{"formula": "monoclinic NbTaYLaO8", "sg": "P2, No. 3", "case": "-0.75% biaxial strain in the (001) plane", "xc": "DFT-PBEsol", "volume per atom [Å³/atom]": 12.7}
{"formula": "monoclinic HfSiP2Br2", "sg": "Pm, No. 6", "case": "at 0.5 GPa", "xc": "rev-vdW-DF2", "volume per atom [Å³/atom]": 24.6}
{"formula": "orthorhombic GaInNSb", "sg": "Pmm2, No. 25", "xc": "DFT (LDA)", "volume per atom [Å³/atom]": 20.3}
{"formula": "rhombohedral AlAg", "sg": "R-3m, No. 166", "xc": "DFT-PBEsol", "volume per atom [Å³/atom]": 16.2}